First-principles data

According to HSE, MgSc₂CAs (space group P4/mmm) has a cell volume per atom of 16.8 Å³ per atom.
At the r²SCAN level, Na₂Ga₂O₂SSe (space group Pm) (-2% isotropic strain within the (001) plane) shows a cell volume per atom of 18.7 Å³ per atom.
According to optPBE-vdW, Ba₄Tl₃InBi₄ (space group Cm) has a cell volume per atom of 41.4 Å³ per atom.
At the r2SCAN+SOC level, CaCu₂Si (space group P6₃/mmc) shows a cell volume per atom of 17.7 Å³ per atom.